First-principles data

1. Ta2NbGa (P4/mmm): r2SCAN meta-GGA orbital-resolved DOS at E_F for Ta 5d (eV⁻¹ per Ta atom) 0.60, orbital-resolved DOS at E_F for Nb 4d (eV⁻¹ per Nb atom) 0.38, orbital-resolved DOS at E_F for Ga 4s (eV⁻¹ per Ga atom) 0.015, orbital-resolved DOS at E_F for Ga 4p (eV⁻¹ per Ga atom) 0.12
2. V-phase Sc2AlSi2: r2SCAN meta-GGA orbital-resolved DOS at E_F for Sc 3d (eV⁻¹ per Sc atom) 0.47, orbital-resolved DOS at E_F for Al 3p (eV⁻¹ per Al atom) 0.088, orbital-resolved DOS at E_F for Si 3p (eV⁻¹ per Si atom) 0.15
3. triclinic Bi2CuIrO6 (P-1, No. 2): r2SCAN+U orbital-resolved DOS at E_F for Bi 6s (eV⁻¹ per Bi atom) 0.016, orbital-resolved DOS at E_F for Bi 6p (eV⁻¹ per Bi atom) 0.029, orbital-resolved DOS at E_F for Cu 3d (eV⁻¹ per Cu atom) 0.063, orbital-resolved DOS at E_F for Ir 5d (eV⁻¹ per Ir atom) 0.71, orbital-resolved DOS at E_F for O 2p (eV⁻¹ per O atom) 0.096
4. Ba2Cu6P5 (I4/mmm): r2SCAN meta-GGA orbital-resolved DOS at E_F for Ba 5d (eV⁻¹ per Ba atom) 0.25, orbital-resolved DOS at E_F for Cu 3d (eV⁻¹ per Cu atom) 0.25, orbital-resolved DOS at E_F for P 3p (eV⁻¹ per P atom) 0.67
5. tetragonal MnFe3Pt12 (P4/mmm, No. 123): r2SCAN meta-GGA orbital-resolved DOS at E_F for Mn 3d (eV⁻¹ per Mn atom) 0.32, orbital-resolved DOS at E_F for Fe 3d (eV⁻¹ per Fe atom) 0.40, orbital-resolved DOS at E_F for Pt 5d (eV⁻¹ per Pt atom) 0.81
6. hexagonal YAu3 (P63/mmc, No. 194): r2SCAN meta-GGA orbital-resolved DOS at E_F for Y 4d (eV⁻¹ per Y atom) 0.58, orbital-resolved DOS at E_F for Au 5d (eV⁻¹ per Au atom) 0.080
7. La5Au2O2 (Fmmm): r2SCAN+rVV10 orbital-resolved DOS at E_F for La 5d (eV⁻¹ per La atom) 0.73, orbital-resolved DOS at E_F for La 4f (eV⁻¹ per La atom) 0.074, orbital-resolved DOS at E_F for Au 5d (eV⁻¹ per Au atom) 0.071, orbital-resolved DOS at E_F for O 2p (eV⁻¹ per O atom) 0.030
8. monoclinic ZrTi2Pd4As4 (Pm, No. 6): r2SCAN meta-GGA orbital-resolved DOS at E_F for Zr 4d (eV⁻¹ per Zr atom) 0.17, orbital-resolved DOS at E_F for Ti 3d (eV⁻¹ per Ti atom) 0.43, orbital-resolved DOS at E_F for Pd 4d (eV⁻¹ per Pd atom) 0.077, orbital-resolved DOS at E_F for As 4s (eV⁻¹ per As atom) 0.004, orbital-resolved DOS at E_F for As 4p (eV⁻¹ per As atom) 0.075
9. hexagonal Sc3Zr3In (P63/m, No. 176): r2SCAN meta-GGA orbital-resolved DOS at E_F for Sc 3d (eV⁻¹ per Sc atom) 0.81, orbital-resolved DOS at E_F for Zr 4d (eV⁻¹ per Zr atom) 1.11, orbital-resolved DOS at E_F for In 5s (eV⁻¹ per In atom) 0.032, orbital-resolved DOS at E_F for In 5p (eV⁻¹ per In atom) 0.34
10. monoclinic La4As2TeSe (P2/m, No. 10): r2SCAN+rVV10 orbital-resolved DOS at E_F for Se 4p (eV⁻¹ per Se atom) 0.059
11. hexagonal NdRu3B2 (P6/mmm, No. 191): r2SCAN meta-GGA orbital-resolved DOS at E_F for Nd 5d (eV⁻¹ per Nd atom) 0.17, orbital-resolved DOS at E_F for Ru 4d (eV⁻¹ per Ru atom) 1.00, orbital-resolved DOS at E_F for B 2p (eV⁻¹ per B atom) 0.14
12. ZrCoAs (Pnma): r2SCAN meta-GGA orbital-resolved DOS at E_F for Zr 4d (eV⁻¹ per Zr atom) 0.19, orbital-resolved DOS at E_F for Co 3d (eV⁻¹ per Co atom) 0.33, orbital-resolved DOS at E_F for As 4s (eV⁻¹ per As atom) 0.002, orbital-resolved DOS at E_F for As 4p (eV⁻¹ per As atom) 0.033
13. rhombohedral Y4Ru2Cu (R-3m, No. 166): r2SCAN meta-GGA orbital-resolved DOS at E_F for Y 4d (eV⁻¹ per Y atom) 0.51, orbital-resolved DOS at E_F for Ru 4d (eV⁻¹ per Ru atom) 0.25, orbital-resolved DOS at E_F for Cu 3d (eV⁻¹ per Cu atom) 0.029
14. SrRh6SbAs3 (P-6m2): r2SCAN meta-GGA orbital-resolved DOS at E_F for Sr 4d (eV⁻¹ per Sr atom) 0.23, orbital-resolved DOS at E_F for Rh 4d (eV⁻¹ per Rh atom) 0.66, orbital-resolved DOS at E_F for Sb 5s (eV⁻¹ per Sb atom) 0.029, orbital-resolved DOS at E_F for Sb 5p (eV⁻¹ per Sb atom) 0.17, orbital-resolved DOS at E_F for As 4s (eV⁻¹ per As atom) 0.030, orbital-resolved DOS at E_F for As 4p (eV⁻¹ per As atom) 0.34
15. tetragonal Mg2Co5InB2 (P4/mbm, No. 127): r2SCAN meta-GGA orbital-resolved DOS at E_F for Co 3d (eV⁻¹ per Co atom) 0.70, orbital-resolved DOS at E_F for In 5s (eV⁻¹ per In atom) 0.010, orbital-resolved DOS at E_F for In 5p (eV⁻¹ per In atom) 0.26, orbital-resolved DOS at E_F for B 2p (eV⁻¹ per B atom) 0.17
16. cubic ScMgZrZn (F-43m, No. 216): r2SCAN meta-GGA orbital-resolved DOS at E_F for Sc 3d (eV⁻¹ per Sc atom) 0.94, orbital-resolved DOS at E_F for Zr 4d (eV⁻¹ per Zr atom) 0.87, orbital-resolved DOS at E_F for Zn 3d (eV⁻¹ per Zn atom) 0.014
17. SrNiS2 (P4/nmm): r2SCAN meta-GGA orbital-resolved DOS at E_F for Sr 4d (eV⁻¹ per Sr atom) 0.013, orbital-resolved DOS at E_F for Ni 3d (eV⁻¹ per Ni atom) 0.21, orbital-resolved DOS at E_F for S 3p (eV⁻¹ per S atom) 0.081
18. trigonal ZrRu3Ga2 (P-3m1, No. 164): r2SCAN meta-GGA orbital-resolved DOS at E_F for Zr 4d (eV⁻¹ per Zr atom) 0.15, orbital-resolved DOS at E_F for Ru 4d (eV⁻¹ per Ru atom) 0.94, orbital-resolved DOS at E_F for Ga 4s (eV⁻¹ per Ga atom) 0.035, orbital-resolved DOS at E_F for Ga 4p (eV⁻¹ per Ga atom) 0.17
19. orthorhombic Ti4AgBi (Cmmm, No. 65): r2SCAN meta-GGA orbital-resolved DOS at E_F for Ti 3d (eV⁻¹ per Ti atom) 0.70, orbital-resolved DOS at E_F for Ag 4d (eV⁻¹ per Ag atom) 0.036, orbital-resolved DOS at E_F for Bi 6s (eV⁻¹ per Bi atom) 0.006, orbital-resolved DOS at E_F for Bi 6p (eV⁻¹ per Bi atom) 0.070
20. rhombohedral LaCo3Si7 (R-3c, No. 167): r2SCAN meta-GGA orbital-resolved DOS at E_F for La 5d (eV⁻¹ per La atom) 0.083, orbital-resolved DOS at E_F for La 4f (eV⁻¹ per La atom) 0.037, orbital-resolved DOS at E_F for Co 3d (eV⁻¹ per Co atom) 0.28, orbital-resolved DOS at E_F for Si 3p (eV⁻¹ per Si atom) 0.090
21. tetragonal Ag4Au4In (I4/mmm, No. 139): r2SCAN meta-GGA orbital-resolved DOS at E_F for Ag 4d (eV⁻¹ per Ag atom) 0.046, orbital-resolved DOS at E_F for Au 5d (eV⁻¹ per Au atom) 0.074, orbital-resolved DOS at E_F for In 5s (eV⁻¹ per In atom) 0.12, orbital-resolved DOS at E_F for In 5p (eV⁻¹ per In atom) 0.47
22. tetragonal TaZn2Al (P4/mmm, No. 123): r2SCAN meta-GGA orbital-resolved DOS at E_F for Ta 5d (eV⁻¹ per Ta atom) 0.53, orbital-resolved DOS at E_F for Zn 3d (eV⁻¹ per Zn atom) 0.010, orbital-resolved DOS at E_F for Al 3p (eV⁻¹ per Al atom) 0.12
23. LaNi2 (C2/m): r2SCAN meta-GGA orbital-resolved DOS at E_F for La 5d (eV⁻¹ per La atom) 0.62, orbital-resolved DOS at E_F for La 4f (eV⁻¹ per La atom) 0.050, orbital-resolved DOS at E_F for Ni 3d (eV⁻¹ per Ni atom) 0.71
24. tetragonal Ba2Pt3CuSb4 (P-4m2, No. 115): r2SCAN meta-GGA orbital-resolved DOS at E_F for Ba 5d (eV⁻¹ per Ba atom) 0.37, orbital-resolved DOS at E_F for Pt 5d (eV⁻¹ per Pt atom) 0.38, orbital-resolved DOS at E_F for Cu 3d (eV⁻¹ per Cu atom) 0.14, orbital-resolved DOS at E_F for Sb 5s (eV⁻¹ per Sb atom) 0.061, orbital-resolved DOS at E_F for Sb 5p (eV⁻¹ per Sb atom) 0.51
25. YHf2Cu6 (P6/mmm): r2SCAN meta-GGA orbital-resolved DOS at E_F for Y 4d (eV⁻¹ per Y atom) 1.00, orbital-resolved DOS at E_F for Hf 5d (eV⁻¹ per Hf atom) 1.18, orbital-resolved DOS at E_F for Cu 3d (eV⁻¹ per Cu atom) 0.096
26. Zr5NiSn3 (P63/mcm): r2SCAN meta-GGA orbital-resolved DOS at E_F for Zr 4d (eV⁻¹ per Zr atom) 1.24, orbital-resolved DOS at E_F for Ni 3d (eV⁻¹ per Ni atom) 0.77, orbital-resolved DOS at E_F for Sn 5s (eV⁻¹ per Sn atom) 0.015, orbital-resolved DOS at E_F for Sn 5p (eV⁻¹ per Sn atom) 0.16
27. orthorhombic ScCuZn (Amm2, No. 38): r2SCAN meta-GGA orbital-resolved DOS at E_F for Sc 3d (eV⁻¹ per Sc atom) 1.06, orbital-resolved DOS at E_F for Cu 3d (eV⁻¹ per Cu atom) 0.11, orbital-resolved DOS at E_F for Zn 3d (eV⁻¹ per Zn atom) 0.014
28. tetragonal Y4PtZn3 (P4/mmm, No. 123): r2SCAN meta-GGA orbital-resolved DOS at E_F for Y 4d (eV⁻¹ per Y atom) 0.98, orbital-resolved DOS at E_F for Pt 5d (eV⁻¹ per Pt atom) 0.16, orbital-resolved DOS at E_F for Zn 3d (eV⁻¹ per Zn atom) 0.018
29. cubic Co2ZrGe (Fm-3m, No. 225): r2SCAN meta-GGA orbital-resolved DOS at E_F for Co 3d (eV⁻¹ per Co atom) 0.15, orbital-resolved DOS at E_F for Zr 4d (eV⁻¹ per Zr atom) 0.25, orbital-resolved DOS at E_F for Ge 4s (eV⁻¹ per Ge atom) 0.006, orbital-resolved DOS at E_F for Ge 4p (eV⁻¹ per Ge atom) 0.10
30. cubic W3Ir2N (P4132, No. 213): r2SCAN meta-GGA orbital-resolved DOS at E_F for W 5d (eV⁻¹ per W atom) 0.80, orbital-resolved DOS at E_F for Ir 5d (eV⁻¹ per Ir atom) 0.78, orbital-resolved DOS at E_F for N 2p (eV⁻¹ per N atom) 0.14
31. HfTa2Ga4 (I4/mmm): r2SCAN meta-GGA orbital-resolved DOS at E_F for Hf 5d (eV⁻¹ per Hf atom) 0.41, orbital-resolved DOS at E_F for Ta 5d (eV⁻¹ per Ta atom) 0.36, orbital-resolved DOS at E_F for Ga 4s (eV⁻¹ per Ga atom) 0.021, orbital-resolved DOS at E_F for Ga 4p (eV⁻¹ per Ga atom) 0.058
32. orthorhombic La4ZnSn3 (Pmm2, No. 25): r2SCAN meta-GGA orbital-resolved DOS at E_F for La 5d (eV⁻¹ per La atom) 0.77, orbital-resolved DOS at E_F for La 4f (eV⁻¹ per La atom) 0.056, orbital-resolved DOS at E_F for Zn 3d (eV⁻¹ per Zn atom) 0.007, orbital-resolved DOS at E_F for Sn 5s (eV⁻¹ per Sn atom) 0.009, orbital-resolved DOS at E_F for Sn 5p (eV⁻¹ per Sn atom) 0.20